formula & symmetry & case & method & result \\
\hline
Sr-Ca-Ag compound SrCaAg & #107 & V$_\text{Sr}^{0}$ center, supercell of 27 atoms & r2SCAN & density of states within about 0.4 eV of the Fermi level 0.834 states/eV per atom \\
Mg-Ag-In compound MgAg$_{2}$In & #225 & - & LDA & density of states within about 0.4 eV of the Fermi level 0.245 states/eV per atom \\
D022 niobium trialuminide & #139 & Pd$_\text{Nb}$ center, 1 out of 9 & r2SCAN & density of states within about 0.4 eV of the Fermi level 0.172 states/eV per atom \\
ZrNi4Ag & F-43m & neutral Ag vacancy, 24-atom cell & HSE12 & density of states within about 0.4 eV of the Fermi level 0.426 states/eV per atom \\
Ta-Co compound TaCo$_{2}$ & #227 & Re$_\text{Co}$ center, 1 out of 16 & PBEsol & density of states within about 0.4 eV of the Fermi level 1.365 states/eV per atom; spin polarisation near the Fermi level -7.28 %; largest spin moment on one atom 0.353 μB \\
Pt-Au-Al compound PtAuAl$_{2}$ & #14 & - & AM05 & density of states within about 0.4 eV of the Fermi level 0.236 states/eV per atom \\
Mg-Sc-Sn compound MgSc$_{2}$Sn & #123 & Al$_\text{Sn}$ center, 1 out of 8 & GAM & density of states within about 0.4 eV of the Fermi level 0.964 states/eV per atom \\
Fe3Ge & Pm-3m & Re substituting for Fe, 16.7% Re & LDA & density of states within about 0.4 eV of the Fermi level 1.193 states/eV per atom; spin polarisation near the Fermi level -26.83 %; net spin moment of the cell 11.18 μB; largest spin moment on one atom 2.260 μB \\
Mn-Co-Pt-Ni compound MnCo$_{3}$PtNi$_{3}$ & #25 & Cu$_\text{Co}$ center (next to 4 Co, 2 Mn, 4 Ni and 2 Pt), 1 out of 12 & vdW-DF2 & density of states within about 0.4 eV of the Fermi level 1.412 states/eV per atom; spin polarisation near the Fermi level -15.93 %; net spin moment of the cell 33.43 μB; largest spin moment on one atom 2.769 μB \\
Sc-Fe-Ga compound Sc$_{4}$FeGa$_{3}$ & #123 & - & LDA & density of states within about 0.4 eV of the Fermi level 0.539 states/eV per atom \\
Pd-Ni-Cu-In compound PdNiCuIn$_{2}$ & #156 & - & r2SCAN & density of states within about 0.4 eV of the Fermi level 0.451 states/eV per atom \\
Re1 Se8 Ta3 & Imm2, No. 44 & - & rev-vdW-DF2 & density of states within about 0.4 eV of the Fermi level 0.384 states/eV per atom \\
ordered Sc$_{3}$In$_{0.25}$Al$_{0.75}$ & #123 & Ge$_\text{Al}$ center (site 2 of 2), 1 out of 6 & GAM & density of states within about 0.4 eV of the Fermi level 1.372 states/eV per atom \\
platinum lead phosphide Pt$_{5}$PbP & #123 & - & BLYP & density of states within about 0.4 eV of the Fermi level 0.368 states/eV per atom \\
Rh-Al compound Rh$_{3}$Al & #127 & V$_\text{Rh}^{0}$ center (13-fold site), supercell of 32 atoms & PBEsol & density of states within about 0.4 eV of the Fermi level 0.904 states/eV per atom \\
Ru-Fe-Al compound RuFe$_{2}$Al$_{3}$ & #123 & Ru$_\text{Al}^{0}$ center (8-fold site), supercell of 24 atoms & r2SCAN & density of states within about 0.4 eV of the Fermi level 0.612 states/eV per atom; spin polarisation near the Fermi level -47.51 %; net spin moment of the cell 18.83 μB; largest spin moment on one atom 2.372 μB \\
Heusler TaCo$_{2}$Al & - & Hg$_\text{Al}$ center, 1 out of 8 & PBEsol & density of states within about 0.4 eV of the Fermi level 0.551 states/eV per atom; spin polarisation near the Fermi level 5.17 %; net spin moment of the cell 14.68 μB; largest spin moment on one atom 0.955 μB \\
zirconium iron silicide Zr$_{3}$FeSi$_{3}$ & #12 & Co$_\text{Fe}$ center, 1 out of 6 & TM & density of states within about 0.4 eV of the Fermi level 0.528 states/eV per atom \\
A15 V3Au & Pm-3n & Sb substituting for Au, 12.5% Sb & HSE06 & density of states within about 0.4 eV of the Fermi level 0.698 states/eV per atom \\
radium calcium platinum oxide Ra$_{2}$CaPtO$_{6}$ & #225 & Cl$_\text{O}$ center, 1 out of 24 & r2SCAN & density of states within about 0.4 eV of the Fermi level 0.646 states/eV per atom \\
nickel copper silicide NiCu$_{2}$Si & #119 & V$_\text{Cu}^{0}$ center (site 2 of 2), supercell of 32 atoms & r2SCAN-L & density of states within about 0.4 eV of the Fermi level 0.444 states/eV per atom \\
NiSi & Pmmn & Ga substituting for Si, 1 in 16 & HSE03 & density of states within about 0.4 eV of the Fermi level 0.199 states/eV per atom \\
Nb$_{2}$CN & #194 & B$_\text{C}$ center, 1 out of 8 & r2SCAN & density of states within about 0.4 eV of the Fermi level 0.365 states/eV per atom \\
HfMoCN & #157 & - & HISS & density of states within about 0.4 eV of the Fermi level 0.305 states/eV per atom \\